Computed values

Q: What does transition-state theory on HSE06-D3(BJ)//r2SCAN+rVV10 give for H2 adsorbed on amorphous SiO<sub>2</sub> at 4.1 OH per nm² with surface O-WCl<sub>4</sub>* formed via O-H* + WCl<sub>5</sub> → O-WCl<sub>4</sub>* + HCl (at a gas pressure of 10 Pa, in a 1.45 nm² simulation cell) (remark: not checked against measurements; one patch of a glass that a learned potential made; the precursor's own reaction is doubtful; the slab has a lower form)?
A: The common logarithm of the fraction of sites occupied by the intact molecule at equilibrium at 250 °C, disregarding reactions is -7.3.

Q: What does transition-state theory on optB88-vdW//r2SCAN+rVV10 give for the reaction 2 CH3SO3* → C2H6SO3* + SO3* at a full inhibitor layer of methanesulfonic acid (bound by MeSO3H → CH3SO3* + ½ H2; 5.6 per nm²) on clean TiN(100) (1.78 nm² surface unit cell) (remark: r2SCAN+rVV10 missed its lab check on layers' densities and losses; faster ways of decomposing weren't searched; other bonds change too; the product can fall back, so it assumes a further step that takes 1 s; the products may lie far above their lowest places; with estimated vibrations)?
A: The log₁₀ of the net reaction rate per surface site (s⁻¹) at 150 °C, side reactions ignored is -21.9, the log₁₀ of the net reaction rate per surface site (s⁻¹) at 250 °C, side reactions ignored is -17.7, the log₁₀ of the net reaction rate per surface site (s⁻¹) at 350 °C, side reactions ignored is -14.8 and the log₁₀ of the net reaction rate per surface site (s⁻¹) at 450 °C, side reactions ignored is -12.7.

Task: estimate the r2SCAN+rVV10 result for the reaction HfCl4 → HfCl4* (between the inhibitors) at a full inhibitor layer of (dimethylamino)dimethyl(octyl)silane (bound by SiMe2(nOct)(NMe2) → SiC12H28N* + ½ H2; 1.9 per nm²), less one molecule per cell, on bare Ru(0001) (1.57 nm² cell) (remark: not checked against measurements; the inhibitors move aside, over an unknown barrier; the reference layer relaxed to a lower form; the top may be a constrained point on the way into the layer).
Answer: saddle-point energy relative to the isolated reactants -0.72 eV

Task: estimate the transition-state theory on ωB97M-V//r2SCAN+rVV10 result for HfCl4 adsorbed on a full inhibitor layer of p-toluidine (bound by toluidine + OH* → C7H8N* + H2O; 4.2 per nm²) on a-HfO<sub>2</sub> slab with 6.7 surface OH per nm² (1.19 nm² surface unit cell) (remark: not checked against measurements; one patch of a glass that a learned potential made; with estimated vibrations).
Answer: log10 of the rate constant for non-dissociative desorption in s⁻¹ at 150 °C 12.4

Q: What does transition-state theory on rev-vdW-DF2//r2SCAN+rVV10 give for the reaction Ru(EtCp)2 → C14H17Ru* + H* (by C-H scission, on the surface's metal atoms; Ru(EtCp)2 = bis(ethylcyclopentadienyl)ruthenium) at a full inhibitor layer of butanethiol (bound by BuSH → C4H9S* + ½ H2; 5.3 per nm²) on W(110) with a (2×1) overlayer of 0.5 ML O in threefold hollow sites (at a gas pressure of 10 Pa, in a 1.70 nm² simulation cell) (remark: not checked against measurements; from a constrained structure, not a true saddle; the final products' energy is unknown; with estimated vibrations)?
A: The log₁₀ of the net reaction rate per surface site (s⁻¹) at 150 °C, side reactions ignored is -76.0, the log₁₀ of the net reaction rate per surface site (s⁻¹) at 250 °C, side reactions ignored is -61.7 and the log₁₀ of the net reaction rate per surface site (s⁻¹) at 350 °C, side reactions ignored is -51.9.

Task: estimate the optB88-vdW//r2SCAN+rVV10 result for bis(ethylcyclopentadienyl)ruthenium adsorbed on a full inhibitor layer of 1,3-diisopropylimidazol-2-ylidene (bound by IiPr → IiPr*; 1.3 per nm²) on pristine Cu(111) (1.48 nm² surface unit cell) (remark: not checked against measurements).
Answer: energy of molecular adsorption, with negative values meaning bound -0.99 eV